{"formula": "monoclinic RhAsP", "sg": "P21", "xc": "r2SCAN meta-GGA", "electron mass in a direction 6° away from the perpendicular to the b–c plane [m_e]": 1.0, "electron effective mass m_e* at 6° from c [m_e]": 2.3, "electron effective mass m_e* along the b direction [m_e]": 2.4}
{"formula": "Zn2FeSbO6", "sg": "R3", "xc": "r²SCAN+U", "shear modulus of elasticity [GPa]": 83.8, "Young's modulus [GPa]": 220, "transverse contraction ratio": 0.32, "mass density [g/cm^3]": 6.31, "B [GPa]": 197, "universal anisotropy": 0.09}